| Crystal | Symmetry | Functional | Remark | Result |
|---|---|---|---|---|
| BaSr₃Mg₂Sb₂As₂ | Cm | r²SCAN+SOC | - | direction-averaged hole mass mh (harmonic mean) 0.401 m₀; E_mix (ref. BaSr₃Mg₂Sb₄ and BaSr₃Mg₂As₄, both Cm) -2.393 meV/atom |
| BeZn₅S₄Te₂ | Cm | PBEsol+D3(BJ) | - | direction-averaged hole mass mh (harmonic mean) 0.459 m₀ |
| In₂SSe₂ | Imm2 | TASK | doubtful | direction-averaged hole mass mh (harmonic mean) 1.393 m₀ |
| Mg2HgZnS4 | R3m | r²SCAN | - | direction-averaged hole mass mh (harmonic mean) 0.515 m₀ |
| Mg₂Zn₃S₄Se | R3m | AK13 | - | direction-averaged hole mass mh (harmonic mean) 0.584 m₀ |
| Mg2La2CuAgP4 | Cm | LDA | - | direction-averaged hole mass mh (harmonic mean) 0.372 m₀ |
| ordered Ga₀.₂Al₀.₈As | I-4m2 | TPSS | - | direction-averaged hole mass mh (harmonic mean) 0.228 m₀ |
| Sc₂InY₂N₅ | I4mm | PBEsol | doubtful: the gap is so narrow that the bands may be inverted | direction-averaged hole mass mh (harmonic mean) 0.380 m₀ |
| K₄Br₂IClF₄ | Amm2 | PBEsol | - | direction-averaged hole mass mh (harmonic mean) 1.719 m₀; shear modulus (VRH average) 6.01 GPa; modulus of elasticity (Hill average) 16.43 GPa; ν (Hill average) 0.366; longitudinal sound speed in the polycrystalline material 2.981 km/s |
| CsYSe₂ | R3m | N12 | - | direction-averaged hole mass mh (harmonic mean) 0.530 m₀ |
| Sr₂AlVO₆ | Fm-3m | PBEsol | doubtful | direction-averaged hole mass mh (harmonic mean) 1.068 m₀ |
| CsK₃Pb₄O₆ | R3 | r²SCAN+rVV10 | - | direction-averaged hole mass mh (harmonic mean) 0.329 m₀; E_mix (ref. K₂Pb₂O₃ and Cs₂Pb₂O₃, both I213) 16.34 meV/atom |